{"compound": "Li3NbS3Te", "space_group": "R3m, No. 160", "system": "+2% biaxial strain parallel to (0001)", "method": "r2SCAN meta-GGA", "energy relative to the unstrained cell [meV/atom]": 1.198, "mean in-plane stress, positive in tension [GPa]": 0.323}
{"compound": "As2CoLaNi", "space_group": "I-4m2, No. 119", "system": "-1% uniaxial deformation along [001]", "method": "MACE-MPA-0 (machine-learned potential)", "energy relative to the unstrained cell [meV/atom]": 0.327, "uniaxial stress, positive in tension [GPa]": -0.630}